First-principles data

| Formula | Case | Method | Remark | Apparent activation energy relative to the separated reactants [eV] | Reaction barrier from the adsorbed state [eV] | Shift of the transition-state energy by the inhibitor, inhibited less uninhibited surface, each at its best site [eV] |
|---|---|---|---|---|---|---|
| amorphous SiO<sub>2</sub> with 4.1×10¹⁴ OH/cm² | reaction O-H* + RuCpEt(CO)2 → O-Ru(C5H5)(CO)2* + C2H6 (RuCpEt(CO)2 = dicarbonyl(cyclopentadienyl)(ethyl)ruthenium) at a full inhibitor layer of (dimethylamino)trimethylsilane (bound by SiMe3(NMe2) + H* → SiC3H9* + C2H7N; 2.8 per nm²), less one molecule per cell,, in-plane cell area 1.45 nm² | r2SCAN+rVV10 | not checked against measurements; a spectator ligand has slipped on or left its metal; one patch of a glass that a learned potential made; the slab has a lower form | 2.02 | 2.73 | 1.91 |